Calculated properties

With DFT (LDA), we obtain for Cu2ZnPbS2Se2 (space group Fmm2) a calculated bandgap of 0.00 eV.
Calculations on BiBrCaSe2 (space group C2/m, monoclinic) with DFT-PBEsol yield a calculated bandgap of 1.56 eV.
With DFT-r2SCAN, we obtain for indium(II) sulfide (InS) (space group I4/mmm, tetragonal) (at 1 GPa) a calculated bandgap of 0.29 eV. In the lab, InS (orthorhombic, Pnnm) at ambient pressure shows a band gap of 2.07 eV (4.2 K).
Calculations on Ba2Sr2Se3Te (space group I4/mmm) (at 2 GPa) with DFT-PBEsol yield a calculated bandgap of 1.52 eV.
With PBEsol+SOC, we obtain for O8Ru3Ta (space group R-3, rhombohedral) a calculated bandgap of 0.00 eV.
Calculations on ordered Cd0.8Hg0.2S (space group R-3m, rhombohedral) (fixed Pb4HgS5 cell) with DFT-PBEsol yield a calculated bandgap of 0.00 eV.
Calculations on Ba3Fe2Se9Sr (space group P3m1, trigonal) (at 3 GPa) with DFT-r2SCAN (remark: not the ground state) yield a calculated bandgap of 0.00 eV.
Calculations on Lu2SSe2 (space group Imm2, orthorhombic) with DFT-HSE06 yield a calculated bandgap of 2.38 eV.
With DFT-r2SCAN, we obtain for CuHfIn (space group P-62m, hexagonal) (under biaxial strain of +1.5% in the (0001) plane) a calculated bandgap of 0.00 eV.
Calculations on Cr4HfIn3 (space group P4/mmm, tetragonal) with WC yield a calculated bandgap of 0.00 eV.
Calculations on In5Nb4Pt2 (space group P2/m, monoclinic) with vdW-DF2 yield a calculated bandgap of 0.00 eV.
With DFT-HSE06, we obtain for C5FeS5 (space group C2/c, monoclinic) (at 4 GPa) a calculated bandgap of 2.19 eV.
With DFT-HSE06, we obtain for AcNaPb2S4 (space group Fmmm, orthorhombic) a calculated bandgap of 1.45 eV.
With DFT-HSE06, we obtain for antimony dioxide (SbO2) (space group I41/amd, tetragonal) a calculated bandgap of 0.00 eV. Experiment gives SbO2 (phase not stated) an optical gap of 2.95 eV (UV spectroscopy).
Calculations on S3Se5Sn3V (space group Pm, monoclinic) with TASK yield a calculated bandgap of 0.00 eV.
With DFT-HSE06, we obtain for F4HTl5 (space group C2/m, monoclinic) a calculated bandgap of 1.48 eV.
With DD-RSH-CAM, we obtain for Br5ClCs2Zr (space group I4mm, tetragonal) a calculated bandgap of 5.60 eV.
Calculations on Au3Fe3Mn2Pt4 (space group P2/m, monoclinic) (fixed Fe3Mn2Pt4Ni3 cell) with DFT-HSE06 yield a calculated bandgap of 0.00 eV.
Calculations on Pd2B (space group Pnnm) (+2.25% biaxial strain in the (001) plane, other dimensions held) with DFT-PBEsol yield a calculated bandgap of 0.00 eV.
With optB86b-vdW, we obtain for AgAuCu4 (space group C2/m, monoclinic) (uniaxial [010] strain of -1.5%) a calculated bandgap of 0.00 eV.
With DFT-HSE06, we obtain for CdCu4S7Si2 (space group C2, monoclinic) a calculated bandgap of 2.46 eV.
With vdW-DF-C09, we obtain for Bi3O2Pb7 (space group I4/mmm, tetragonal) a calculated bandgap of 0.00 eV.
Calculations on CuIrN4 (space group Cmmm, orthorhombic) with HISS yield a calculated bandgap of 0.00 eV.
Calculations on ordered Cd0.5Zn0.5Te (space group Pmm2, orthorhombic) with DD-RSH-CAM yield a calculated bandgap of 1.83 eV.
With HSE06+D3(BJ), we obtain for hexagonal Sb2Te (space group P-3m1, trigonal) (uniaxial [11-20] strain of +3%) a calculated bandgap of 0.00 eV.
Calculations on CoMoTi3V3 (space group R-3, rhombohedral) with DFT-HSE06 yield a calculated bandgap of 0.00 eV.
With r²SCAN+rVV10, we obtain for Sc2SnTe4 (space group I-4m2, tetragonal) a calculated bandgap of 0.41 eV.
Calculations on ClFYb (space group P4/nmm, tetragonal) (at 3 GPa) with DFT-PBEsol (remark: doubtful: two programs disagree under PBEsol; 4f levels left out) yield a calculated bandgap of 5.52 eV.
With DFT-PBEsol, we obtain for La2Ni3Sb4Zn (space group P-4m2, tetragonal) (uniaxial [110] strain of -1%) a calculated bandgap of 0.00 eV.
With DFT-HSE06, we obtain for CrNZr2 (space group P63/mmc, hexagonal) (remark: not the ground state) a calculated bandgap of 0.00 eV.
With WC, we obtain for Ti4N2O5 (space group I4cm) (on the lattice of Zr4N2O5) a calculated bandgap of 1.46 eV.
Calculations on In3Pd2PtZr3 (space group P-62m, hexagonal) with TASK yield a calculated bandgap of 0.00 eV.